Simulation summary

* hexagonal Ca1 Cd1 Sn1 (P-62m, hexagonal), (10-10) face, Ca termination above Sn: r²SCAN change in distance of the outermost Ca atoms from the slab midplane on relaxation -0.10 Å
* tetragonal Ge2 Ru2 Sr1 (I4/mmm, tetragonal), (001) face, a half-occupied layer of Sr termination above Ge: r²SCAN change in distance of the outermost Sr atoms from the slab midplane on relaxation -0.27 Å